An O atom (neighbours In at 2.08 Å (which has 5 O), In at 2.18 Å (6 O), In at 2.20 Å (5 O)) in amorphous In$_{2}$O$_{3}$ (defect-free, quenched sample 1, 1 eV broadening, energy scale calibrated to ZnO's measured peak) was studied in r2SCAN with half a core hole (remark: not checked against measurements; a learned potential made the glass), where its peak cross-section of the O K-edge absorption (1st of 3 peaks) equals 1.17 Mb, its peak cross-section of the O K-edge absorption (2nd of 3 peaks) equals 0.76 Mb and its peak cross-section of the O K-edge absorption (3rd of 3 peaks) equals 0.45 Mb.
SiH(CH$_{3}$)$_{3}$* → Si(CH$_{3}$)$_{3}$* + H* on Co(0001) was studied in r2SCAN+rVV10//rev-vdW-DF2 (remark: the same calculation in rev-vdW-DF2 missed its lab check; the path may rise further; it probably has a faster way to split; only an estimate, as no saddle converged), where its activation barrier from the adsorbed reactant equals 0.33 eV and its energy of the transition state relative to the gas-phase reactant equals -0.12 eV.